First-principles data

## a free-standing (011) film of 8 cation layers cut from antipolar orthorhombic (Pbca) HfO2, indexed on a 10.0 × 5.2 × 5.0 Å cell, with 3 H2O taken up on each face per 72 Å² cell
r2SCAN+rVV10 results
remark: this method missed its lab check
surface formation energy (mean of both faces, relative to the crystal and free H2O at 0 K): 0.71 J/m2
average adsorption energy E_ads per H₂O molecule, referenced to the clean slab (negative if favourable): -2.215 eV

## a free-standing (111) film of 5 cation layers cut from non-polar orthorhombic (Pbcn) ZrO2, indexed on a 5.0 × 5.6 × 5.2 Å cell, with 2 H2O taken up on each face per 48 Å² cell
r2SCAN+rVV10 results
remark: this method missed its lab check; the Pbcn crystal isn't quite a minimum; it may have no barrier to the lower form; only metastable
surface formation energy (mean of both faces, relative to the crystal and free H2O at 0 K): 0.35 J/m2
average adsorption energy E_ads per H₂O molecule, referenced to the clean slab (negative if favourable): -1.778 eV

## unsupported 6-cation-layer (011) slab cleaved from ferroelectric o-Hf₀.₅Zr₀.₅O₂ (Pca21), Ps along c, interleaved Hf and Zr atomic layers, H⁺(ads) on the negative surface and OH⁻(ads) on the positive, 1 each per 37 Å² cell
one-shot HSE06 on r2SCAN+rVV10 orbitals and geometries results
remark: not checked against measurements
surface formation energy (mean of both faces, relative to the crystal and free H2O at 0 K): 1.10 J/m2
energy measured from the monoclinic (P21/c) bulk and a reservoir of free H₂O at 0 K: 494.8 meV per cation
polymorph energy of the bulk from which the slab was cut, measured from the monoclinic (P21/c) bulk: 66.1 meV per cation
reaction energy relative to the bare film per pair of charges added to the surfaces, with uptake of H₂O (negative if favorable): -2.949 eV